| formula | space group | case | functional | result |
|---|---|---|---|---|
| hexagonal Na6AsBi | No. 187 | (11-20) surface plane, thickness t = 10.5 Å | HISS | calculated bandgap 0.75 eV |
| orthorhombic-II hafnium(IV) oxide | - | substitutional Re impurity at the Hf site (ReHf), substituted fraction x = 1/8 | r²SCAN | substitutional energy 8.33 eV |